Simulation summary

crystal & case & theory & remark & reacting Ru-N distance at the transition state [Å] & reacting Ru-C distance at the transition state [Å] \\
\hline
amorphous SiO2 with 4.1 OH per nm² & reaction [C4H12NSi]* + RuCpEt(CO)2 → [C4H12NSi]Ru(C5H5)Et(CO)* + CO (RuCpEt(CO)2 = dicarbonyl(cyclopentadienyl)(ethyl)ruthenium) at a full inhibitor layer of bis(dimethylamino)dimethylsilane (bound by SiMe2(NMe2)2 + H* → SiC4H12N* + C2H7N; 2.1 per nm²), less one molecule per cell,, 1.45 nm² cell & r2SCAN+rVV10 & an unconfirmed saddle; one patch of a glass that a learned potential made; the reference layer relaxed to a lower form; the slab has a lower form & 3.03 & 2.75 \\